Relaxed structures from a DFT study of HfCp2Cl2 adsorbed on TiN(111), with a full layer of O in the places of the next N, and H on one O in three

They can include metastable forms and reference structures, such as a clean host or a free molecule. Learned potentials proposed many of the starting structures, and made any amorphous part.

A slab (C10Cl2H14HfN36O24Ti48), relaxed in r2SCAN+rVV10 with the first 48 atoms held:
135
Lattice="10.3475 0 0 -5.1737 8.9612 0 0 0 31" pbc="T T F"
O 1.725 0 5
O 6.898 0 5
O -0.862 1.494 5
O 4.311 1.494 5
O 1.725 2.987 5
O 6.898 2.987 5
O -0.862 4.481 5
O 4.311 4.481 5
O -3.449 5.974 5
O 1.725 5.974 5
O -0.862 7.468 5
O 4.311 7.468 5
Ti 3.449 0 5.95
Ti 8.623 0 5.95
Ti 0.862 1.494 5.95
Ti 6.036 1.494 5.95
Ti -1.725 2.987 5.95
Ti 3.449 2.987 5.95
Ti 0.862 4.481 5.95
Ti 6.036 4.481 5.95
Ti -1.725 5.974 5.95
Ti 3.449 5.974 5.95
Ti -4.311 7.468 5.95
Ti 0.862 7.468 5.95
N 0 0 7.17
N 5.174 0 7.17
N 2.587 1.494 7.17
N 7.761 1.494 7.17
N 0 2.987 7.17
N 5.174 2.987 7.17
N -2.587 4.481 7.17
N 2.587 4.481 7.17
N 0 5.974 7.17
N 5.174 5.974 7.17
N -2.587 7.468 7.17
N 2.587 7.468 7.17
Ti 1.725 0 8.389
Ti 6.898 0 8.389
Ti -0.862 1.494 8.389
Ti 4.311 1.494 8.389
Ti 1.725 2.987 8.389
Ti 6.898 2.987 8.389
Ti -0.862 4.481 8.389
Ti 4.311 4.481 8.389
Ti -3.449 5.974 8.389
Ti 1.725 5.974 8.389
Ti -0.862 7.468 8.389
Ti 4.311 7.468 8.389
N 0.861 1.497 9.616
N 6.033 1.498 9.615
N -1.719 2.989 9.615
N 3.453 2.988 9.617
N 0.861 4.477 9.615
N 6.034 4.478 9.614
N -1.726 5.978 9.616
N 3.447 5.978 9.616
N -4.308 7.468 9.616
N 0.866 7.468 9.615
N -1.728 8.958 9.614
N 3.447 8.957 9.613
Ti 2.585 1.494 10.84
Ti 7.761 1.495 10.834
Ti -2.586 4.48 10.838
Ti 2.588 4.48 10.843
Ti -0.001 5.973 10.84
Ti 5.171 5.973 10.839
Ti -0.002 8.96 10.836
Ti 5.173 8.96 10.837
Ti 0.003 2.989 10.857
Ti 5.175 2.991 10.857
Ti -2.586 7.469 10.858
Ti 2.587 7.469 10.855
N -0.856 1.504 12.065
N 4.314 1.499 12.069
N 1.713 2.988 12.073
N 6.886 2.986 12.066
N -0.855 4.471 12.072
N 4.316 4.471 12.071
N -3.444 5.98 12.067
N 1.73 5.983 12.07
N -0.877 7.468 12.07
N 4.299 7.467 12.068
N -3.441 8.951 12.069
N 1.73 8.95 12.063
Ti 8.661 0.071 13.245
Ti 6.077 1.424 13.246
Ti 8.542 2.987 13.248
Ti 6.072 4.549 13.249
Ti 0.782 7.467 13.247
Ti 5.965 7.466 13.246
Ti 3.488 0.064 13.272
Ti 0.905 1.424 13.25
Ti 3.371 2.986 13.253
Ti 0.905 4.552 13.259
Ti -1.685 5.911 13.259
Ti 3.491 5.91 13.253
O 2.584 1.491 14.273
O 7.76 1.49 14.268
O 2.591 4.482 14.288
O 7.758 4.477 14.273
O 0.001 5.972 14.272
O 5.173 5.972 14.283
O 0.002 8.959 14.267
O 5.171 8.958 14.268
O -0.003 2.983 14.384
O 5.179 2.969 14.373
O -2.594 7.461 14.374
O 2.576 7.48 14.38
H 5.2 2.933 15.339
H -0.014 2.973 15.347
H -2.645 7.42 15.35
H 2.528 7.566 15.34
H 4.596 7.994 16.144
H 4.157 4.577 16.247
H 6.839 4.47 16.334
H 2.737 6.207 16.994
C 4.755 4.33 17.113
C 6.169 4.265 17.158
C 4.229 7.862 17.153
Cl -2.907 7.135 17.489
C 3.268 6.927 17.6
H 0.27 0.392 18.273
C 4.679 8.592 18.285
C 4.265 4.039 18.417
C 6.548 3.953 18.483
Hf 5.453 6.215 18.546
H 3.226 3.999 18.708
H 7.56 3.883 18.853
C 3.153 7.053 19.009
C 5.373 3.798 19.254
C 4.01 8.103 19.42
H 2.505 6.476 19.65
H 5.335 3.583 20.31
H 4.17 8.424 20.436
Cl 6.241 6.402 20.795
